Computed values

1. PbCaF4 (I41/amd): r2SCAN+rVV10+SOC volume 15.1 Å³ per atom
2. Cr1 Mo1 V2 (F-43m, no. 216): PBEsol+SOC computed band gap 0.00 eV